First-principles data

Calculations on Al(OEt)3 adsorbed on α-cristobalite SiO2(101) with 4.9 single silanols per nm² (coverage 0.61 per nm², intact) with RPBE-D3//r2SCAN+rVV10 (remark: the same calculation in r2SCAN+rVV10 missed its lab check; counts from the monomer, though the vapour can be largely dimers) yield a ΔE_ads (negative means binding) of -1.76 eV.